Computed values

According to rev-vdW-DF2, the transition state for O diffusion into Al/Ni-terminated NiAl(110) (O loading 5.7 atoms/nm² (4 per cell), one atom—the most weakly bound—between its preferred sites ≤ 2.15 Å and 2.15–4.3 Å deep, rest of the layer on the surface) has a ν⊥(O) (lower of two modes perpendicular to the path, fixed host) of 279 1/cm and a higher frequency of the two O modes orthogonal to the reaction coordinate in a rigid host of 545 1/cm.
At the rev-vdW-DF2 level, interstitial O in the subsurface of Al-terminated RuAl(100) (adsorbate density 9.8 O nm⁻² (7/cell), lowest-energy subsurface position of the weakest-bound atom for depths down to 2.15 Å, remaining adsorbates on the surface) (remark: the layer reconstructs the surface, and other reconstructions may be lower; metastable, as a structure with a displaced host atom lies lower) shows a frozen-host frequency of the lowest-lying of the three vibrational modes of the oxygen atom of 443 1/cm, a second lowest of the three O normal-mode frequencies in a rigid host of 512 1/cm and a wavenumber ν̃ of the highest of three localised oxygen vibrations in a static lattice of 661 1/cm.
According to DFT (r2SCAN), an additional O atom in a-Ta50Si20N30 (one cell, ground-state site, nearby Ta at 2.14, 2.17, 2.18 and 2.19 Å) (remark: a most stable site has a host atom moved to another place, and a lower one may have been missed; a learned potential made the glass) has an O vib. freq. (lowest of 3, fixed host) of 328 1/cm, a middle of the three O normal-mode frequencies in a rigid host of 362 1/cm and a wavenumber of the highest of three localised oxygen modes in a rigid host of 492 1/cm.
According to rev-vdW-DF2, the transition state for O diffusion into Si-terminated NbSi2(10-12) (O coverage 1.0 × 10¹⁴ cm⁻², lowest-energy adsorption site ↔ lowest-energy subsurface site no deeper than 2.15 Å) (remark: the saddle leads to a state with a displaced host atom) has a ν⊥(O) (lower of two modes perpendicular to the path, fixed host) of 338 1/cm and a higher frequency of the two O modes orthogonal to the reaction coordinate in a rigid host of 672 1/cm.
According to rev-vdW-DF2, the transition state for O penetration into the Cu(111) surface (end states: most stable surface site and most stable subsurface site down to 2.15 Å, moving atom: the most weakly adsorbed of 3 O per cell (5.9 nm⁻²), others remain adsorbed) (remark: rough, as the saddle is mainly a motion of other atoms; the saddle leads to a state with another adatom moved) has a ν⊥(O) (lower of two modes perpendicular to the path, fixed host) of 297 1/cm and a higher frequency of the two O modes orthogonal to the reaction coordinate in a rigid host of 348 1/cm.